First-principles data

DFT-PBEsol run on zinc oxide (ZnO) (space group F-43m, No. 216), +4.5% strain applied along the [001] axis finished: theoretical lowest direct bandgap = 0.553 eV [experimental value: unstrained ZnO (zinc blende, F-43m): band gap = 3.27 eV]